{"formula": "RhPdZnGa", "case": "(110) surface slab, ~8 Å thick", "xc": "DFT (PBEsol)", "WF [eV]": 4.9}
{"formula": "monoclinic LiBeN", "sg": "P2₁/c, No. 14", "case": "Ge dopant on a N site (GeN), 1 out of 16", "xc": "hybrid DFT (HSE06)", "lattice constant a [Å]": 4.649, "b-axis lattice constant [Å]": 4.846, "lattice parameter c [Å]": 5.800, "avg. dopant–NN distance (3 neighbors) [Å]": 2.211, "relative change in volume per atom [%]": 7.324}
{"formula": "orthorhombic Ti₅Re₂Mo", "sg": "Pmm2, No. 25", "xc": "PET-OMAD-S (machine-learned potential)", "G_VRH [GPa]": 60.55, "isotropic Young's modulus in the Voigt–Reuss–Hill (VRH) scheme [GPa]": 160.5, "highest Γ-point phonon frequency of the simulation cell [cm^-1]": 283.4, "mixing energy relative to Ti₅Mo₃ and Ti₅Re₃ in the Pmm2 structure [meV/atom]": -16.81, "isotropic Poisson ratio (VRH)": 0.326, "longitudinal wave velocity of the polycrystalline aggregate [km s⁻¹]": 4.973}
{"formula": "TaS2", "sg": "R-3m", "xc": "r2SCAN+rVV10", "lattice constant a [Å]": 3.364, "lattice parameter c [Å]": 36.24, "lab value": "a = 3.335, c = 35.85 Å (6R)"}
{"formula": "tetragonal U₂Ir₂Ga", "sg": "P4/mbm, No. 127", "xc": "MACE-MPA-0 (machine-learned potential)", "C44 [GPa]": 40.38, "highest Γ-point phonon frequency of the simulation cell [cm^-1]": 147.1, "isotropic Poisson ratio (VRH)": 0.388, "longitudinal wave velocity of the polycrystalline aggregate [km s⁻¹]": 3.562, "polycrystalline shear wave velocity [km s⁻¹]": 1.522, "elastic Debye temperature θD [K]": 188.6}
{"formula": "cubic MgYNiCu(110) surface", "sg": "F4̄3m, No. 216", "case": "t_film = 11.4 Å", "xc": "OFR2", "mean density of states in a window of roughly ±0.2 eV centred on EF [states/eV per atom]": 0.727}
{"formula": "Sb4CuNiC2S4", "sg": "Cm", "xc": "hybrid DFT (HSE06)", "mean density of states in a window of roughly ±0.4 eV centred on EF [states/eV per atom]": 0.165}
{"formula": "hexagonal CaZnPb", "sg": "P6₃mc, No. 186", "xc": "hybrid DFT (HSE06)", "remark": "doubtful: it includes the strain energy of another functional's geometry", "formation enthalpy [eV/atom]": -0.4}